Computed values

NaAuTe (P4/nmm) by LDA → Hill shear modulus 8.20 GPa, Young's modulus (Voigt–Reuss–Hill average) 23.06 GPa, C11 76.09 GPa, C12 12.50 GPa, C13 32.34 GPa, C33 63.61 GPa